Computed values

[r²SCAN+rVV10 shifted to the HSE06 gap] CH5NaO6P2 [No. 14]: long-wavelength limit of the optical refractive index n∞ = 1.56, high-frequency relative permittivity = 2.44, refractive index at a wavelength of 589 nm = 1.57, Δn(λ → ∞) = 0.042, birefringence at 589 nm = 0.044, νd = 77
[r²SCAN shifted to the HSE06 gap] Zn2GaAsO6 [No. 15]: long-wavelength limit of the optical refractive index n∞ = 1.90, high-frequency relative permittivity = 3.63, refractive index at a wavelength of 589 nm = 1.94, Δn(λ → ∞) = 0.036, birefringence at 589 nm = 0.035, νd = 37
[r²SCAN+rVV10 shifted to the HSE06 gap] Cs2TlInBr6 [No. 225]: long-wavelength limit of the optical refractive index n∞ = 1.96, high-frequency relative permittivity = 3.84, refractive index at a wavelength of 589 nm = 2.09, photon energy at which the direct absorption coefficient reaches 1 μm⁻¹ = 3.05 eV, theoretical energy difference ΔE (absorption onset minus band gap) = 0.79 eV, photon energy at which the direct absorption coefficient reaches 10 μm⁻¹ = 3.05 eV
[r²SCAN+rVV10 shifted to the HSE06 gap] LiBr·2H2O [No. 14]: long-wavelength limit of the optical refractive index n∞ = 1.63, high-frequency relative permittivity = 2.66, refractive index at a wavelength of 589 nm = 1.65, Δn(λ → ∞) = 0.008, birefringence at 589 nm = 0.010, νd = 44